Computed values

- monoclinic Al2Te4O11 (No. 7), (101)-oriented surface: r2SCAN E_surf 0.6 J m-2
- half-Heusler MgPdSb (F-43m), (110) surface: r2SCAN E_surf 1.0 J m-2
- orthorhombic In2IrLa5 (No. 55), (010)-oriented surface: r2SCAN+rVV10 E_surf 1.0 J m-2
- cubic Ru2MgSb (No. 225), (331)-oriented surface: r2SCAN E_surf 1.9 J m-2
- tetragonal Pd2La2O5 (No. 84), (100)-oriented surface: r2SCAN E_surf 1.2 J m-2
- tetragonal CuPd6Mn2 (No. 136), (001)-oriented surface: r2SCAN+rVV10 E_surf 2.0 J m-2
- purple gold (AuAl2), (331)-oriented surface: r2SCAN E_surf 1.3 J m-2
- monoclinic ZrSc2N3 (No. 12), (10-1)-oriented surface: r2SCAN E_surf 1.5 J m-2
- orthorhombic rubidium ruthenate(VI) (Rb2RuO4) (No. 62), (001)-oriented surface: r2SCAN E_surf 0.2 J m-2
- monoclinic C8N2F4 (No. 5), (021)-oriented surface: r2SCAN+rVV10 (remark: may be polar) E_surf 0.2 J m-2
- Al5As3S3 (Pmm2), (110) surface: r2SCAN E_surf 0.9 J m-2
- orthorhombic AuMg6 (No. 63), (001)-oriented surface: r2SCAN E_surf 0.9 J m-2
- TlAc3O6 (Cmc21), (221) surface: r2SCAN (remark: may be polar) E_surf 0.8 J m-2
- Zr3GeO8 (I-42m), (110) surface: r2SCAN+rVV10 E_surf 1.8 J m-2
- orthorhombic Pt2Mo (No. 71), (015)-oriented surface: r2SCAN+rVV10 E_surf 3.0 J m-2
- A15 Nb3Sb, (110)-oriented surface: r2SCAN E_surf 2.1 J m-2